Simulation summary

With r2SCAN+SOC, we obtain for HfAuCuAl (space group F-43m, #216) a V/N of 16 Å³/atom. With HISS, we obtain for Cu$_{4}$TiS$_{4}$ (space group I-42m, #121) a V/N of 18 Å³/atom.